Simulation summary

monoclinic CGe2Pb3Si2 in Cm was studied in HLE17, where its calculated band gap equals 0.00 eV.